NiIn5 (P4/mmm); SCAN; DOS within ~0.2 eV of E_F: 0.528 states/eV per atom